CsNb2S4 [Pnnm]
functional: r2SCAN+rVV10
total magnetic moment per atom: 0.00 μB/atom

NdCuAg [C2/m], (11-2) surface
functional: r²SCAN
surface energy γ: 1.00 J m⁻²

NaCuSn₂ intermetallic [Cmcm, #63]
functional: the bands' velocities (r2SCAN, with PBEsol's spin-orbit correction)
Drude plasma frequency from r2SCAN, SOC-corrected where applicable: 4.75 eV

stannite Cu2CdSnS4 [I-42m], element: Sn
functional: PBEsol, harmonic
minimum PBEsol ω_opt at Γ (< 0 if imaginary): 60 1/cm
PBEsol wavenumber of the highest mode at q = 0 with no LO-TO correction: 339 1/cm
minimum phonon wavenumber over wave vectors that double the unit cell (DFT-PBEsol, negative when imaginary): 45 1/cm
largest imaginary phonon frequency from PBEsol (shown as negative, 0 if none): 0 1/cm
PBEsol highest phonon frequency ω_max: 347 1/cm
average phonon frequency (PBEsol): 188 1/cm

MgSb₂Te₄ [R3̄m, #166]
functional: r2SCAN+rVV10
shear modulus: 17 GPa
E-modulus: 44 GPa

Ag₂HgSiTeSe₃ [Cm, #8]
functional: r2SCAN+rVV10
average volume per atom: 26.4 Å3/atom

MnFe₃Al₄ intermetallic [I4/mmm, #139]
functional: r²SCAN
maximum on-site magnetic moment: 3.19 μ_B
magnetization: 0.65 T
abs(P(E_F)): 30 %
energy gain of the FM state over the most stable alternative spin configuration: -90 meV per magnetic atom

praseodymium gallium carbide PrGaC [Cmcm, #63]
functional: Meep, on r2SCAN
image contrast of the mask's dense lines: 94.5 %
best focus (BF) difference between two pitches on the photomask: 6.9 nm

Sc6Ni16Si7 [Fm-3m]
functional: r²SCAN
average volume per atom: 12.6 Å3/atom

tetragonal tungsten bronze Sr₃Nb₅O₁₅, (1 0 0)-oriented surface
functional: r²SCAN
surface energy γ: 0.97 J m⁻²

copper gold ruthenium oxide CuAu₂RuO₄ [P2/m, #10]
functional: r2SCAN+U
r2SCAN+U BTE phonon MFP at 50% thermal conductivity accumulation at 300 K: 21.4 nm
4-phonon to total scattering rate ratio τ_4ph⁻¹/τ_tot⁻¹ for heat-carrying modes (phonon BTE, r2SCAN+U, 300 K): 16.0 %

TiTeS [P3m1, #156]
functional: r2SCAN+rVV10, for the best-conducting or the mean polarisation
ħω at interband Im ε = 1 (best-conducting or mean polarization): 0.44 eV

AgHg2AlTe4 [I-4]
functional: r²SCAN
shear modulus: 15 GPa
E-modulus: 41 GPa

scandium silicide Sc₃Si₂ [P4/mbm, #127]
functional: r2SCAN+rVV10
K_0: 97 GPa

magnesium vanadium oxide Mg₂VO₃ [C2/m, #12], temperature: 300
functional: Boltzmann equation in the hybrid HSE06
remark: without scattering by spins
κ_l,avg (HSE06, T = 300 K): 23.4 W/mK
lattice thermal conductivity along the least conductive direction at 300 K (BTE, HSE06): 21.04 W/mK
max/min LTC anisotropy at 300 K (DFT-HSE06 + BTE): 1.22

BeTe (beryllium telluride) [F4̄3m, #216]
functional: Boltzmann equation in r2SCAN
κ_ph anisotropy ratio (max/min, 300 K, r2SCAN-BTE): 1.00
smallest principal value of the lattice thermal conductivity tensor at 300 K from the Boltzmann transport equation with r²SCAN: 77.25 W/mK
mean relative phonon linewidth at 300 K (r2SCAN): 0.2 %
mean κ_lat at T = 300 K obtained by solving the phonon Boltzmann equation with r2SCAN force constants: 77.25 W/mK